Computed values

When an isolated Ru adatom at the A step of stepped Ru(0001), the step having a square microfacet and Ti in every third edge site is calculated with DFT (PBEsol) (remark: the adatom is metastable, as it's lower once it enters or rearranges the surface; the added element's arrangement is assumed), the minimum Ru distance at the step's foot is 2.46 Å, the q_Bader at the step foot is -0.05 e and the absolute Hirshfeld spin magnetic moment at the base of the step is 0.00 μ_B.